Within DFT-r2SCAN, Mg₇SrP in I4mm is found to have a bandwidth of hyperbolic dispersion of 0.11 eV, a C* (CIE L*C*h) of 4, a color coordinate L* of 88, a CIELAB red–green component of -2, a b* value of 3 and a lowest of the three principal plasma energies of 2.02 eV.
SiOSe in Cmc2₁ was studied in r²SCAN+rVV10 (remark: without LO-TO splitting), where its highest optical phonon frequency at Γ equals 1096 cm⁻¹.
Within the Bethe-Salpeter equation (on r²SCAN's bands), CoNaCs₂Cl₆ in Fm3̄m is found to have an Eb^BSE (lowest singlet exciton) of 2.395 eV, a splitting between the lowest singlet and the lowest bright exciton of 1730 meV, a total oscillator strength f_tot of the first bright exciton of 0.18 per nm³ and an exciton singlet–triplet splitting of 617.8 meV.
Within the Bethe-Salpeter equation (on r²SCAN's bands), TiCeO₄ in P4/nbm is found to have an Eb^BSE (lowest singlet exciton) of 0.417 eV, a splitting between the lowest singlet and the lowest bright exciton of 133 meV, a total oscillator strength f_tot of the first bright exciton of 0.37 per nm³, a polarization-maximized oscillator strength of the lowest bright excitonic transition of 0.6 per nm³ and an exciton singlet–triplet splitting of 6.8 meV.
Within DFT-r2SCAN, Zn₄Ba₃Li₅ in P3m1 is found to have a D_calc of 3.53 g/cm³, an E_compound − E_competing phases of 42 meV per atom, an atomisation energy per atom of 1.76 eV per atom and a DOS at the Fermi level of 0.61 per eV per atom.
Within DFT-r2SCAN, NiSbS in P2₁3 is found to have a bandwidth of hyperbolic dispersion of 0.00 eV, a color coordinate L* of 72, a b* value of -6, a lowest of the three principal plasma energies of 2.47 eV and a plasmonic quality factor −ε1/ε2 at 633 nm of 0.00.
Pb₃BaSe₄ in I4/mmm was studied in r²SCAN+rVV10, where its E_f equals -1.08 eV per atom.
KIrAs in P4/nmm was studied in PBEsol with the coupling to phonons, where its Sommerfeld constant γ equals 6.37 mJ/(mol K²).
PtNbCs in P4/nmm was studied in r²SCAN, from the optical spectrum, where its Drude plasma frequency equals 3.54 eV.
wurtzite LiI was studied in r²SCAN+rVV10, where its static εr equals 4.8. In experiments on LiI (Fm-3m), the static permittivity is 16.85.
Bi₂Sr₄O in I4mm was studied in r²SCAN+rVV10, where its maximum eigenvalue of the hole effective-mass tensor equals 1.64 m₀, its vertical energy spacing from the valence band edge to the next band below equals 0.00 eV, its smallest vertical gap to the next band up among states near the conduction band edge equals 0.26 eV, its smallest energy separation to the next band among states near the valence band maximum equals 0.00 eV and its average effective mass of the heavier carrier equals 0.39 m₀.
CaB₂C₄ in Amm2 was studied in DFT-PBEsol, where its mean linear thermal expansion coefficient at 300 K (full QHA, PBEsol) equals 4.4 ppm/K, its proportion of the expansion from γ > 0 modes offset by γ < 0 modes at 300 K in PBEsol equals 0.0 % and its mean αK_T from 300 to 1000 K (PBEsol) equals 2.01 MPa/K.
Within DFT-PBEsol, PbTh in Fm3̄m is found to have an ωln of 9.3 meV and a λ × mean-squared phonon energy of 12 meV².
YLiF₄ in I4₁/a was studied in r²SCAN+rVV10, where its E_f equals -4.09 eV per atom.
Within DFT-PBEsol, Zn₃MgNaP₃ in R3m is found to have a net magnetization of 0.00 μ_B/atom.
Within r²SCAN+rVV10, Bi₃Ba₂K₃ in I4̄2m is found to have a net magnetization of 0.00 μ_B/atom.
Within DFT-HSE06, Na2SnGeBr6 in R3 is found to have a computed Eg^dir of 3.16 eV.
Within DFT-PBEsol, PbHgO3 in R-3c is found to have an E_f of -0.64 eV per atom.
Within DFT-r2SCAN, TaNa₂H₅ in R3̄m is found to have a volume per atom of 9.9 Å³/atom.
Within DFT-PBEsol, Li2PdGa in F-43m is found to have a phonon-limited resistivity along the most conductive direction at 300 K of 8.44 μΩ·cm, an electrical resistivity anisotropy ratio (max/min) of 1.00, a phonon-limited electrical resistivity at 77 K from the Ziman formula of 1.39 μΩ·cm, a phonon-limited (1/ρ)(dρ/dT) at T = 300 K of 0.37 % per K, a Drude relaxation time at 300 K of 10.4 fs and a Drude plasma frequency ωp from PBEsol of 7.47 eV.
Fe₈Ti₃ZrSi₄ in Pm3̄m was studied in DFT-r2SCAN, where its D_calc equals 7.08 g/cm³ and its atomisation energy per atom equals 5.18 eV per atom.
LiCs₂Cl₃ in Cmcm was studied in a symmetry test for polarity (on r²SCAN+rVV10's structure), where its theoretical polarization switching field equals 0.0 MV/cm.
AgSrO2 in P4/mmm was studied in r²SCAN+rVV10, for the best-conducting or the mean polarisation, where its photon energy at which the imaginary part of the interband dielectric function reaches 1 (highest-conductivity polarization or polarization average) equals 2.21 eV and its lowest plasmon energy for the most conductive or the average polarisation equals 2.33 eV.
Ni₄YB in P6/mmm was studied in DFT-r2SCAN, where its net magnetization equals 0.00 μ_B/atom.